{"formula": "RhNiCu3Al5", "sg": "No. 99", "case": "biaxial ε∥ = +1%, (100) plane", "xc": "HSEsol", "remark": "doubtful", "energy relative to the unstrained structure [meV atom⁻¹]": 0.425}
{"formula": "EuGaPb", "sg": "No. 194", "xc": "r2SCAN", "spin polarization near EF [%]": 93.39, "largest on-site spin moment [μ_B]": 6.572}